Formula, Space group, System, Method, Result
NbMn, Pm-3m, -, r2SCAN+SOC, density of states within about 0.2 eV of the Fermi level 0.295 states/eV per atom
InAl3SbAs3, P3m1, -, HLE17, computed smallest direct gap 0.826 eV
Ba2ZrTaO6, Fm-3m, -, PBEsol, phonon-limited resistivity at 300 K 15.0 μΩ cm
Hg3S2Se, Immm, -, WC, computed band gap 0.00 eV
Na2In3BrCl4, C2/m, -, PBEsol, static permittivity 23.2
SrWF6, P312, -, PBEsol, lowest optical phonon at the zone centre (negative if imaginary) 54.13 cm⁻¹
Nb4TaCN4, P-6m2, -, r2SCAN, resistivity from phonons at 300 K (in the basal plane) 17.40 μΩ cm; resistivity from phonons at 300 K (along c) 81.03 μΩ cm; electron-phonon coupling constant λ 0.225; electrons' mean free path at 300 K 9.633 nm
V4AgCuC2, P-6m2, -, HSE06, density of states within about 0.2 eV of the Fermi level 0.579 states/eV per atom
ordered Mg0.75Hg0.25O, Cmmm, -, PBEsol on HSE06 bands + spin-orbit coupling, electron mobility at 300 K (mean over directions) 202.3 cm²/(V s)
VGe2, I4/mmm, -, PBEsol, volume 14.3 Å³/atom
TlCdRhBr6, P312, on the lattice of TlCdRhCl6, r2SCANh, computed smallest direct gap 2.496 eV
InGa5PAs5, Pmm2, -, r2SCAN, lowest optical phonon at the zone centre (negative if imaginary) 48.57 cm⁻¹; mean lattice thermal conductivity at 300 K 20.38 W/(m K); mean lattice thermal conductivity at 300 K with a single isotope of each element 20.64 W/(m K)